## bare C54-TiSi2(001), surface Ti atom (bonded to H and 7 Si, and to C and Al of the adsorbate; 0.1 Å above the adsorbate-free surface's top heavy atom) beside intact adsorbed AlMe2Cl, coverage 0.64 per nm²
r²SCAN ΔSCF on r²SCAN+rVV10 geometries results
remark: its lab check passed, but had no case like this; the thin slab distorts; the surface is metastable, as it has a lower form; at best metastable, as a reacted form is lower
core-level Ti 2p3/2 binding-energy shift (relative to the substrate's own line): 0.72 eV
initial-state part of the Ti 2p3/2 shift (relative to the substrate's own line): 1.10 eV
final-state (screening) part of the Ti 2p3/2 shift (relative to the substrate's own line): -0.38 eV

## (111) surface of TiN with a full oxygen overlayer where the next nitrogen layer would lie and hydrogen on every third oxygen atom, surface Ti atom (bonded to H and 3 O, and to 2 Cl and Mo of the adsorbate; 0.8 Å above the adsorbate-free surface's top heavy atom) beside intact adsorbed MoCl5, adsorbed at an areal density of 1.08/nm²
PBEsol ΔSCF on r²SCAN+rVV10 geometries results
remark: its lab check passed, but had no case like this; an idealized termination; may be in another magnetic state; a bond of the surface opens; may include a change of magnetic state
core-level Ti 2p3/2 binding-energy shift (relative to the substrate's own line): 0.30 eV